First-principles data

Crystal	Space group	Case	Method	Remark	Result
SrAl<sub>2</sub>SnO<sub>6</sub>	#121	-	MS2	-	calculated minimum direct band gap 1.258 eV
GaInAsSb	C2/m	at 6 GPa	PBEsol	-	N(E) within ~0.2 eV of E<sub>F</sub> 0.359 states/eV per atom
GaAl<sub>2</sub>PAs<sub>2</sub>	#156	(0001) in-plane biaxial strain of +1%	PBEsol	without LO-TO splitting	top zone-centre optical mode 399 cm⁻¹
CuBiF<sub>4</sub>	#166	pressurized to 10 GPa	HSE03	-	calculated minimum direct band gap 2.441 eV